Computed values

CrLiNa$_{3}$SbO$_{6}$ (C2) was studied in r²SCAN+U shifted to the HSE06 gap, where its index of refraction at 589 nm for light polarized perpendicular to the ab-plane equals 1.78, its refractive index at 589 nm in a direction 5° from the b axis equals 1.87 and its refractive index at 589 nm for light polarized at 5° to a equals 1.88.
Within r²SCAN shifted to the HSE06 gap, Sc$_{3}$TlCs$_{2}$F$_{12}$ (R-3m) is found to have a refractive index perpendicular to the c axis at 589 nm of 1.52 and a refractive index along the c axis at 589 nm of 1.57.
Au$_{2}$CaO$_{4}$ (I4$_{1}$/a) was studied in r²SCAN shifted to the HSE06 gap, where its refractive index perpendicular to the c axis at 589 nm equals 2.42 and its refractive index along the c axis at 589 nm equals 2.63.
AuK$_{4}$RbP$_{2}$ (P6$_{3}$/mmc) was studied in r²SCAN+rVV10 shifted to the HSE06 gap, where its refractive index perpendicular to the c axis at 589 nm equals 2.57 and its refractive index along the c axis at 589 nm equals 3.97.